First-principles data

rev-vdW-DF2 run on CHNH(ads) → CH(ads) + NH(ads) on Ru(10-15) (remark: this method missed its lab check) finished: E_TS − E_IS, with the adsorbed reactant as initial state = 0.85 eV
r2SCAN+rVV10//rev-vdW-DF2 run on cyclo[CCCHCHCHCH]* → cyclo[CCCCHCHCH]* + H* on Mo(321) (remark: the same calculation in rev-vdW-DF2 missed its lab check) finished: E_TS − E_IS, with the adsorbed reactant as initial state = 0.88 eV